Simulation summary

[r²SCAN] ScInS2 [#194]: ⟨V_Bader⟩(Sc) = 10.2 Å^3, ⟨V_Bader⟩(In) = 25.7 Å^3, ⟨V_Bader⟩(S) = 27.1 Å^3
[r²SCAN+rVV10] ordered Cs0.5K0.5CaSb [#99]: volume per atom = 40.7 A^3/atom
[r²SCAN] Th2AlSi2 [#71]: Re(ε) at 633 nm = -0.20, imaginary part of the dielectric function at 633 nm = 27
[r²SCAN] CoNiZn2 [#65]: 3d orbital population per Co atom (occupied states) = 8.0, occupied Co 3d band center relative to the Fermi level = -2.13 eV, 3d orbital population per Ni atom (occupied states) = 9.0, occupied Ni 3d band center relative to the Fermi level = -1.61 eV, 3d orbital population per Zn atom (occupied states) = 10, occupied Zn 3d band center relative to the Fermi level = -7.45 eV
[r²SCAN] Mg3Rh2Ga3 [#63]: 4d orbital population per Rh atom (occupied states) = 8.6, occupied Rh 4d band center relative to the Fermi level = -2.52 eV, 4s orbital population per Ga atom (occupied states) = 1.3, occupied Ga 4s band center relative to the Fermi level = -6.53 eV, 4p orbital population per Ga atom (occupied states) = 2.6, occupied Ga 4p band center relative to the Fermi level = -3.27 eV
[r²SCAN] Fe8As [#139]: abs. cross section per particle volume (small sphere in water, 400–700 nm) = 15 μm²/μm³, abs. cross section per particle volume (small sphere in water, 700–1350 nm) = 4.7 μm²/μm³
[r²SCAN] PtCuAu6 [#123]: computed bandgap energy = 0.00 eV
[r²SCAN+rVV10] SnAs2Po4 [#166]: ρ × λ (worst axis) = 245 ×10⁻¹⁶ Ω m²
[r²SCAN] Fr4NaHg3F12 [#229]: Fermi-level density of states g(EF) in the presence of SOC = 0.29 per eV per atom
[r²SCAN+rVV10] La2SnBr8 [#12]: ⟨V_Bader⟩(La) = 21.4 Å^3, ⟨V_Bader⟩(Sn) = 23.5 Å^3, ⟨V_Bader⟩(Br) = 36.0 Å^3
[r²SCAN+rVV10] AgAuSn2Te4 [#10]: EFG Vzz (Ag) = 0.86 ×10²¹ V/m², η of the EFG at Ag = 0.26
[r²SCAN+U+rVV10] Cs3VBr6 [#167]: size of the V NMR quadrupolar coupling CQ = 8.94 MHz, position of the highest-frequency peak in the vanadium NQR spectrum = 1.92 MHz, EFG Vzz (Br) = 20.8 ×10²¹ V/m², η of the EFG at Br = 0.05, size of the Br NMR quadrupolar coupling CQ = 155 MHz, position of the highest-frequency peak in the bromine NQR spectrum = 77.7 MHz